First-principles data

## MgTiAgIn (space group P4mm)
HSEsol results
calculated E_gap: 0.00 eV

## LiGeNO (space group Pmmn)
mTASK results
calculated E_gap: 3.39 eV

## BaZrO3 (space group I4/mcm), +3% shear strain between [110] and [001]
HSE06 results
calculated E_gap: 4.62 eV
measured: unstrained BaZrO3 (cubic perovskite, Pm-3m): band gap = 5.33 eV

## HgAlTlSnBr4 (space group Cm)
HSE06 results
calculated E_gap: 0.82 eV